| formula | symmetry | system | lab value | theory | remark | result |
|---|---|---|---|---|---|---|
| Mg2HfTiN4 | C2 | - | - | r2SCAN+rVV10 | - | ΔEf -1.7 eV/atom |
| Ga2MnMg | P4/mmm | - | - | DFT (r2SCAN) | - | incompressibility 72 GPa |
| BaRaAs | R3m | - | - | r2SCAN+rVV10 | - | calculated band-gap energy 0.0 eV |
| Nb5Hf2AlSc3MnO24 | P-1 | - | - | DFT (r2SCAN) | - | shear modulus G 61 GPa; Young modulus 163 GPa |
| InCdCl3 | Pnma | - | - | hybrid DFT (HSE06) | - | calculated band-gap energy 2.9 eV |
| ScBiO3 | Pnma | (010) facet | - | DFT (r2SCAN) | - | E_vac − E_VBM 5.5 eV |
| eta-Ta2N3 | Pnma | (101) facet | - | DFT (r2SCAN) | - | electron work function 5.2 eV |
| SnHf4Sc4C6 | P2/m | - | - | DFT (PBEsol) | - | net magnetization 0.0 μB per atom |
| Bi2Se | P-3m1 | (0001) facet | - | DFT (PBEsol) | - | γ_surf 0.1 J/m^2 |
| Zn27Se26 | Imm2 | no spin | - | DFT (r2SCAN) | - | ΔEf -0.8 eV/atom |
| HfC2N4 | P42/mnm | - | - | DFT (r2SCAN) | - | D_calc 3.59 g/cm3; energy above the lowest-energy combination of other phases 62 meV per atom; E_coh 6.41 eV/atom |
| CaAlO4B | Ccc2 | (010) facet | - | DFT (r2SCAN) | - | E_vac − E_VBM 6.5 eV |
| Sr6Si2O9Te | Fm-3m | - | - | HSE06 with spin-orbit coupling where it matters, over all directions | - | me* 0.45 m_0 |
| AlTlRbCsO4 | I-4 | - | - | hybrid DFT (HSE06) | - | calculated minimum direct energy gap 3.49 eV; calculated Eg^SOC 3.32 eV |
| Al2Mg4CaLi2N6 | P-1 | (112) facet | - | DFT (r2SCAN) | may be polar | γ_surf 1.4 J/m^2 |
| Ga11Cs27Te10 | P3 | - | - | hybrid DFT (HSE06) | - | calculated minimum direct energy gap 1.05 eV; calculated Eg^SOC 1.05 eV |
| Sn3Ni5Li | Cmcm | (510) facet, no spin | - | DFT (r2SCAN) | perhaps lowered by a distortion | γ_surf 0.9 J/m^2 |
| TcSi15N31F | R3 | - | - | DFT (r2SCAN) | - | ΔEf -0.5 eV/atom |
| Tl2Cd4Hf6N3 | C2/m | - | - | DFT (r2SCAN) | - | net magnetization 0.0 μB per atom |
| alpha-Cr2O3 | - | - | formation enthalpy = -1140 kJ/mol (trigonal, 298 K) | hybrid DFT (HSE06) | - | ΔEf -2.4 eV/atom |
| MnZrGe | Pnma | transition: Néel | - | DFT (r2SCAN) | - | energy of the spin-disordered state relative to the magnetically ordered state 137 meV per spin; fraction of the local moment magnitude retained in the spin-disordered state 99 %; pressure change on spin disordering 0.5 GPa |
| CuZr2N3 | R-3m | - | - | DFT (r2SCAN) | - | net magnetization 0.0 μB per atom |
| AlCuO2 | P41212 | - | - | hybrid DFT (HSE06) | - | calculated band-gap energy 3.0 eV |
| Hf2Sb | I4/mmm | - | - | DFT (r2SCAN) | - | ΔEf -0.5 eV/atom |
| Sn(SeO3)2 | Pa-3 | (100) surface | - | r2SCAN+rVV10 | - | E_vac − E_VBM 7.7 eV |
| AlBeF5 | P4/n | - | - | DFT (r2SCAN) | - | incompressibility 63 GPa |
| TiGe2O6 | C2 | - | - | hybrid DFT (HSE06) | - | cell volume per atom 16 Å³ per atom |
| Cu2CdSn3S8 | R-3m | no spin | - | DFT (r2SCAN) | - | cell volume per atom 22 Å³ per atom |
| Zr2ScN3 | P63mc | - | - | DFT (r2SCAN) | - | net magnetization 0.0 μB per atom |
| InAuHf | F-43m | (210) facet | - | DFT (r2SCAN) | - | electron work function 4.1 eV |
| epsilon-ZrH2 | - | (101) facet | - | RPBE | - | H adsorption energy (RPBE) -0.16 eV |
| Na2BaCuGaSi3 | Pmn21 | - | - | DFT (r2SCAN) | - | shear modulus G 23 GPa; Young modulus 57 GPa |